First-principles data

Calculations on Nb4LiNa3O12 (C2, monoclinic) with r2SCAN meta-GGA yield a theoretical density of 3.938 g cm⁻³, a mean NN distance of 1.973 Å, a lattice parameter a of 5.555 Å, a unit cell dimension b of 9.019 Å, a length of lattice vector c of 10.77 Å and a lattice angle β of the conventional cell of 90.91 deg.

With r2SCAN+D3(BJ), we obtain for Sb3GaS4Te2 (Cm, monoclinic) a theoretical density of 5.209 g cm⁻³, a mean NN distance of 2.587 Å, a lattice parameter a of 18.13 Å, a unit cell dimension b of 3.913 Å, a length of lattice vector c of 7.382 Å and a lattice angle β of the conventional cell of 94.95 deg.

Calculations on SiGe3O8 (P3m1, trigonal) with DFT (PBEsol) yield a theoretical density of 2.541 g cm⁻³, a mean NN distance of 1.685 Å, a lattice parameter a of 5.565 Å, a length of lattice vector c of 9.114 Å, an avg. distance from Si to its 4 NNs of 1.629 Å and an avg. distance from Ge to its 4 NNs of 1.732 Å.

Calculations on Sn4P4IBr3 (P1, triclinic) with DFT (PBEsol) yield a theoretical density of 4.733 g cm⁻³, a mean NN distance of 2.637 Å, a lattice parameter a of 7.516 Å, a unit cell dimension b of 7.561 Å, a length of lattice vector c of 7.891 Å and a nearest-neighbor distance averaged over I atoms of 2.894 Å.

With r2SCAN meta-GGA, we obtain for Ga2CdS4 (Ama2, orthorhombic) a theoretical density of 3.931 g cm⁻³, a mean NN distance of 2.302 Å, a lattice parameter a of 7.755 Å, a unit cell dimension b of 7.825 Å, a length of lattice vector c of 10.59 Å and an avg. distance from Ga to its 4 NNs of 2.315 Å. Measurements on Ga2CdS4 (defect chalcopyrite, I-4) find a density of 4.03 g/cm³.

Calculations on Ga2AlAs3 (Pm) with r2SCAN meta-GGA yield a theoretical density of 4.751 g cm⁻³, a mean NN distance of 2.453 Å, a lattice parameter a of 6.942 Å, a unit cell dimension b of 4.013 Å, a length of lattice vector c of 9.817 Å and a lattice angle β of the conventional cell of 90.07 deg.

Calculations on Mo2Ti2ZrHfN6 (Pm, monoclinic) with r2SCAN meta-GGA yield a theoretical density of 8.383 g cm⁻³, a mean NN distance of 2.113 Å, a lattice parameter a of 5.418 Å, a unit cell dimension b of 3.068 Å, a length of lattice vector c of 7.646 Å and a lattice angle β of the conventional cell of 91.21 deg.

With DFT (PBE), we obtain for YGe2TaO8 (I-4m2, tetragonal) a theoretical density of 6.159 g cm⁻³, a mean NN distance of 1.837 Å, a lattice parameter a of 6.833 Å, a length of lattice vector c of 6.272 Å and an avg. distance from Ge to its 4 NNs of 1.771 Å.

Calculations on Mg6Sb3As (R-3m, rhombohedral) with DFT (PBEsol) yield a theoretical density of 3.559 g cm⁻³, a mean NN distance of 2.732 Å, a lattice parameter a of 9.045 Å, a length of lattice vector c of 11.58 Å and an avg. distance from Sb to its 6 NNs of 2.856 Å.

With DFT (PBEsol), we obtain for NbTiO4 (P-42_1m, tetragonal) a theoretical density of 5.125 g cm⁻³, a mean NN distance of 1.986 Å, a lattice parameter a of 4.720 Å, a length of lattice vector c of 5.956 Å and an avg. distance from Nb to its 6 NNs of 2.006 Å.

With DFT (PBEsol), we obtain for Na2AgIn3S6 (C2/m) a theoretical density of 4.755 g cm⁻³, a mean NN distance of 2.655 Å, a lattice parameter a of 6.548 Å, a unit cell dimension b of 11.33 Å, a length of lattice vector c of 6.847 Å and a lattice angle β of the conventional cell of 108.2 deg.

Calculations on MgSn2ZnO4 (Cmmm) with r2SCAN meta-GGA yield a theoretical density of 5.922 g cm⁻³, a mean NN distance of 2.143 Å, a lattice parameter a of 6.518 Å, a unit cell dimension b of 10.42 Å, a length of lattice vector c of 3.230 Å and an avg. distance from Mg to its 6 NNs of 2.284 Å.

Calculations on La4CuNiO8 (Cmmm) with DFT (PBEsol) yield a theoretical density of 6.843 g cm⁻³, a mean NN distance of 2.174 Å, a lattice parameter a of 5.579 Å, a unit cell dimension b of 12.56 Å, a length of lattice vector c of 5.582 Å and an avg. distance from Cu to its 4 NNs of 2.028 Å.

Calculations on AlScYN3 (P2/m, monoclinic) with DFT (PBEsol) yield a theoretical density of 4.965 g cm⁻³, a mean NN distance of 2.203 Å, a lattice parameter a of 5.517 Å, a unit cell dimension b of 3.188 Å, a length of lattice vector c of 7.714 Å and a lattice angle β of the conventional cell of 90.11 deg.

With DFT (PBEsol), we obtain for Si2GeC (P-4m2, tetragonal) a theoretical density of 3.918 g cm⁻³, a mean NN distance of 2.062 Å, an avg. distance from C to its 4 NNs of 1.979 Å and an avg. distance from Ge to its 4 NNs of 2.311 Å.

Calculations on Sc2AlN3 (P21/m) with DFT (PBEsol) yield a theoretical density of 4.297 g cm⁻³, a mean NN distance of 2.134 Å, a lattice parameter a of 5.320 Å, a unit cell dimension b of 3.071 Å, a length of lattice vector c of 7.518 Å and a lattice angle β of the conventional cell of 90.58 deg.

Calculations on Mg6As3P (R-3m) with DFT (PBEsol) yield a theoretical density of 2.915 g cm⁻³, a mean NN distance of 2.615 Å, a lattice parameter a of 8.592 Å, a length of lattice vector c of 10.73 Å, an avg. distance from P to its 6 NNs of 2.598 Å and an avg. distance from As to its 6 NNs of 2.666 Å.

With r2SCAN meta-GGA, we obtain for Cd4H5F3 (P-43m, cubic) a theoretical density of 5.955 g cm⁻³, a mean NN distance of 2.232 Å, a lattice parameter a of 5.226 Å, an avg. distance from F to its 4 NNs of 2.297 Å and an avg. distance from H to its 4 NNs of 2.245 Å.

With DFT (PBE), we obtain for Ga2Al3P5 (I-4m2, tetragonal) a theoretical density of 2.983 g cm⁻³, a mean NN distance of 2.383 Å, a lattice parameter a of 3.897 Å, a length of lattice vector c of 27.51 Å and an avg. distance from Al to its 4 NNs of 2.383 Å.

With DFT (PBE), we obtain for Ti3ZrO8 (C222, orthorhombic) a theoretical density of 4.053 g cm⁻³, a mean NN distance of 1.954 Å, a lattice parameter a of 5.444 Å, a unit cell dimension b of 10.02 Å, a length of lattice vector c of 5.451 Å and an avg. distance from Ti to its 6 NNs of 1.978 Å.

Calculations on Li2Ag4ZnGa (P4/mmm) with DFT (PBEsol) yield a theoretical density of 7.997 g cm⁻³, a mean NN distance of 2.691 Å, an avg. distance from Ga to its 8 NNs of 2.702 Å and an avg. distance from Zn to its 8 NNs of 2.687 Å.

Calculations on Au3Co (Pm-3m, cubic) with DFT (PBE) (remark: not the ground state) yield a theoretical density of 16.21 g cm⁻³, a mean NN distance of 2.866 Å, a lattice parameter a of 4.053 Å, an avg. distance from Au to its 12 NNs of 2.866 Å and an avg. distance from Co to its 12 NNs of 2.866 Å.

Calculations on AlIn5N6 (P2/m, monoclinic) with r2SCAN meta-GGA yield a theoretical density of 7.922 g cm⁻³, a mean NN distance of 2.237 Å, a lattice parameter a of 5.607 Å, a unit cell dimension b of 3.229 Å, a length of lattice vector c of 7.931 Å and a lattice angle β of the conventional cell of 90.04 deg.

With DFT (PBE), we obtain for K4SeS4 (P-43m) a theoretical density of 2.132 g cm⁻³, a mean NN distance of 2.768 Å, a lattice parameter a of 6.566 Å and an avg. distance from K to its 7 NNs of 3.321 Å.